bare anatase-phase TiO₂ (101) substrate, Cl atom (bonded to Ti) of intact adsorbed TiCl4, surface coverage 0.86 nm⁻²
functional: r2SCAN on r2SCAN+rVV10 geometries
Bader charge of Cl (ground state): -0.49 e
Bader charge of Cl (with the core hole, counting its charge): 0.11 e
adsorbate's gain of Bader electrons with the core hole (which overstates the charge transfer): 0.36

Mg_1 on W(211)
functional: RPBE
remark: the same calculation in r2SCAN+rVV10 missed its lab check on barriers
hopping diffusion barrier in the easiest direction: 0.233 eV
hopping diffusion barrier in the second easiest direction: 0.994 eV

breaking of the Sn-O bond in a cluster model of SnO, Sn(OH)-OSnOH, on reaction with F⁻ in the aqueous phase, 1 M etchant, 3 more waters treated explicitly, bond from the metal to the incoming group forms first
functional: r2SCAN-D4/SMD//B3LYP-D4
remark: this method missed its lab check; the change with temperature is unreliable; the metal has fewer neighbors than in many solids, so may react far more easily than its film; the metal may hold too few waters; ωB97M-V's barriers on metals are below measured ones; forms with a further bridge, which can be much lower, were left out
log10 of the Eyring rate per bond in s⁻¹ (80 °C, 1 mol/L of etchant): 9.2

t-ZrO₂ (101) slab in vacuum (P42/nmc, 6 cation layers), (hkl) relative to a 3.6 Å × 3.6 Å × 5.2 Å cell, 1 × 2 in-plane supercell, adsorbate-free, 2 Al on Zr sites with 1 V_O per 91 Å² cell, dopants one cation layer below the surface
functional: LDA on r2SCAN+rVV10 geometries
remark: not checked against measurements; includes a move of the O vacancy to the surface
solution energy (taking up corundum and giving off monoclinic ZrO2): 0.572 eV per Al
change on doping in the vacuum-level step (face near the dopants minus far face): -0.49 eV

defective α-AlF₃(011̄2) surface with one AlF₃ added as an ad-unit, ligand transfer F* + Al(CH3)3 → CH3* + AlF(CH3)2, which hands CH3 to the added Al atom (originally bonded to 5 F; already with 2 CH3 in place of as many F), surface area of 1.92 nm² per cell
functional: RPBE//r2SCAN+rVV10
remark: r2SCAN+rVV10 missed its lab check on barriers; a lower path may exist; other bonds change too; the product has a lower form; the saddle may be that of another motion
overall barrier (largest rise from any state to a later one, desorption included): 2.16 eV

alpha-quartz SiO2 in P3221, Zr on Si's site next to interstitial O, net spin 0 μB at charge 0 and 1 μB at charge -1
functional: HSE
remark: a lower electronic state was found; such values missed their lab check
relaxation energy (charge 0, from the geometry of charge -1): 2.80 eV
Huang Rhys factor (charge 0, from the geometry of charge -1): 63
effective phonon energy (charge 0, along the 0/-1 configuration coordinate): 41 meV
effective phonon energy (charge -1, along the 0/-1 configuration coordinate): 49 meV
emission width at 0 K (hole capture at charge -1): 0.66 eV

InP, As(In), charge +1, spin 1/2, about Td symmetry, nucleus: In with 4 P at 2.56 Å, 4.97 Å from the atom with the most spin, mean of 12 alike
functional: PBEsol on HSE06 geometries
net spin on the atom (in its Voronoi cell): 0.000 electrons

a Ga vacancy near the interface of Al2SiO5 on GaN(0001), 0.8 Å into the GaN from interface 1, the Ga face, (0001), of GaN against Al2SiO5, at a site bonded to 3 N + 1 O
functional: HISS
remark: one site in one model; the defect moves or rebonds away from this site; includes a wider rearrangement of the stack; not converged with the cell's size; the same calculation in HSE06 missed its lab check
effective correlation energy U (charge +3): 1.19 eV
effective correlation energy U (charge +2): -0.19 eV

α-Al₂O₃, Ru(Al), charge -2, spin 1/2, about C1 symmetry, nucleus: O with 3 Al at 1.79 to 1.95 Å and 1 Ru at 2.14 Å, 2.14 Å from the atom with the most spin, mean of 2 alike
functional: PBEsol on HSE06 geometries
remark: this charge is never the stable one
isotropic ¹⁷O hyperfine coupling a: -3.70 MHz
axial ¹⁷O hyperfine coupling b (A∥ = a + 2b): -1.56 MHz
quadrupole coupling eQVzz/h of ¹⁷O: 2.22 MHz
net spin on the atom (in its Voronoi cell): 0.006 electrons

wurtzite ZnS doped with 4.17% Cd on the cation sites, zero pressure, single Zn₄₆Cd₂S₄₈ SQS realization, lowest switching path found with all atoms free to move independently, 48 f.u.
functional: r2SCAN+rVV10
volume per cation site (at the transition state): 40.14 Å³
c/a ratio (at the transition state): 1.644
calculated band gap (at the transition state): 2.70 eV

F-terminated m-HfO₂(1̄11) (18.3 F nm⁻²), reaction Hf* + 4 F* + Hacnac(g) → Hf vacancy + HfF3(acnac)(g) + HF(g) (acnac = 4-iminopent-2-en-2-olate) at a top Hf atom (originally bonded to 6 F; already out on the surface, 6.3 Å from its lattice site), reconstructed surface, 1.31 nm² cell
functional: RPBE//r2SCAN+rVV10
remark: r2SCAN+rVV10 missed its lab check on which materials etch; the surface has many rebuilt forms, and lower ones may exist; the surface is metastable, as it has a lower form
overall reaction energy per atom removed: 1.01 eV

diffusion of the pair of substitutional As and a vacancy on Si sites along the Σ5 (310)[001] symmetric tilt grain boundary in fluorite NiSi2
functional: GGA-PBEsol
remark: not checked against measurements; a lower path may exist
migration barrier (along [001]): 1.55 eV
migration barrier (along [1-30]): 1.78 eV
migration barrier in the easiest direction minus the bulk's: 0.21 eV
migration barrier in the easiest direction minus the bulk's, plus the segregation energy: -0.16 eV

decomposition SiI₂OH* → SiI₂* + OH* on MoSi₂(110) (tetragonal, Mo/Si-terminated)
functional: RPBE//rev-vdW-DF2
activation barrier from the adsorbed reactant: 1.01 eV

nitrogen on the oxygen site near the interface of SiO₂ on polar-face GaN, depth 2.0 Å in a-SiO₂ from interface 2 (N-face GaN (0001̄) against SiO₂), site coordinated by 1 Ga and 1 Si
functional: r²SCAN
remark: one site in one model; shallow levels aren't counted
stable charge with the Fermi level at the VBM of GaN: 2 e
stable charge with the Fermi level at the CBM of GaN: -1 e

tetragonal HfSiO₄ in I4₁/amd, No. 141, (B(Si)–Si(Hf)) defect complex, q = -2, S = 1/2, approximate Cs symmetry
functional: r2SCAN on HSE06 geometries
net spin on all the B atoms: 0.00 electrons
net spin on all the Hf atoms: 0.01 electrons
net spin on all the O atoms: 0.35 electrons
net spin on all the Si atoms: 0.64 electrons

hexamethyldisilazane (HMDS) adsorbed on the bare Pd(111) surface, coverage 0.95 × 10¹⁴ cm⁻², molecular state
functional: rev-vdW-DF2
remark: the same calculation in r2SCAN+rVV10 missed its lab check
adsorption energy (negative if bound): -0.97 eV

Al(CH₃CH(CH₂)CH₃)2(EtCp)* → Al(CH₃CH(CH₂)CH₃)2* + EtCp* on the Al-terminated (100) surface of NiAl
functional: harmonic transition-state theory on r2SCAN+rVV10//rev-vdW-DF2
remark: the same calculation in rev-vdW-DF2 missed its lab check on barriers; the path may not begin at the reactant's pose; further bonds break past the saddle
log10 of the backward rate constant in s⁻¹ (300 °C, per site at unit coverages): -2.1
log10 of the reaction probability per collision from the gas (300 °C): 0.0

a free-standing (111) film of 6 cation layers cut from polar orthorhombic (Pca21) HfO2, polar axis c, with 1 × (OH⁻ added on the positive face and H⁺ added on the negative face), doped with 2 Al for Hf and 1 O vacancy per 45 Å² cell, dopants in the outermost cation layer at the polarization's positive face
functional: r2SCAN+rVV10
remark: not checked against measurements; includes a lasting rearrangement of the host; sensitive to the arrangement of H
change on doping in the vacuum-level step (polarization's positive face minus polarization's negative face): 0.29 eV

GaSb, Ga(Sb), charge -2, atom: Sb with 4 Ga at 2.64 to 2.69 Å, 4.3 Å from the defect
functional: r2SCAN ΔSCF
remark: such values missed their lab check, which had only other elements; one k-point can split like atoms by about 0.3 eV
core-level Sb 3d binding-energy shift (relative to the perfect crystal): -0.45 eV
initial-state part of the Sb 3d shift (relative to the perfect crystal): -0.44 eV
final-state (screening) part of the Sb 3d shift (relative to the perfect crystal): -0.01 eV

ZrSSe (S-Zr-Se upward) stacked on GaSe in the AbbA CbA configuration, stacking listed bottom to top, anions in uppercase, layers strained to a common in-plane lattice constant
functional: rev-vdW-DF2 with spin-orbit coupling
remark: not checked against measurements
valence band maximum relative to the vacuum above (at 0.14 of the way from Γ to K): -5.974 eV
share of the valence band maximum on layer 1 from the bottom: 83 %
share of the valence band maximum on layer 2 from the bottom: 17 %
conduction band minimum relative to the vacuum above (at M): -5.373 eV
share of the conduction band minimum on layer 1 from the bottom: 2 %
share of the conduction band minimum on layer 2 from the bottom: 98 %

GaN, (Fe(Ga)–Hᵢ) defect complex, spin magnetic moments of 5 and 4 μB in charge states +1 and 0, respectively, metastable in charge state 0
functional: DD-r2SCAN
remark: a lower electronic state was found; such values missed their lab check
relaxation energy (charge +1, from the geometry of charge 0): 0.73 eV
Huang Rhys factor (charge +1, from the geometry of charge 0): 23
effective phonon energy (charge +1, along the +1/0 configuration coordinate): 27 meV
relaxation energy (charge 0, from the geometry of charge +1): 0.98 eV
Huang Rhys factor (charge 0, from the geometry of charge +1): 29
effective phonon energy (charge 0, along the +1/0 configuration coordinate): 30 meV

amorphous In-Ga-Zn oxide (In:Ga:Zn = 1:1:2), In atom (bonded to 5 O and 1 H; to 5 O without the defect; 1.95 Å from the defect) at an O vacancy holding one H (charge -1; as H on metal; the missing O was bonded to 2 In and 2 Zn; nearest metals Zn at 1.7 Å, Zn at 2.0 Å, In at 2.1 Å, In at 2.1 Å and In at 3.1 Å)
functional: r²SCAN
remark: not checked against measurements; a learned potential made the glass; it may ionize in a larger cell; metals trap two of the electrons, and in HSE06 such forms are almost never as stable as charge +1; without the cell's charged background, about 0.2 eV higher per unit of positive charge; with the core hole its sign may differ
initial-state In 1s binding-energy shift (relative to its element's mean in the defect-free film): -0.22 eV
initial-state In 1s binding-energy shift (relative to the same atom without the defect): -0.21 eV

O dangling bond (backed by three Hf) with Cl in place of the O near the interface of amorphous HfO2 on monolayer WS2, in the amorphous HfO₂, 1.5 Å away from interface 2
functional: HISS
remark: one site in one model; shallow levels aren't counted
stable charge across the gap of monolayer WS2: 0.00 e

Zr_1 on Au(100)
functional: r2SCAN+rVV10
distance to the nearest Au atom (at the easiest hop's saddle): 2.51 Å
height above the clean surface's outermost atom (at the easiest hop's saddle): 1.55 Å
Bader charge (at the easiest hop's saddle): 1.52 e
magnitude of its Hirshfeld spin moment (at the easiest hop's saddle): 0.82 μB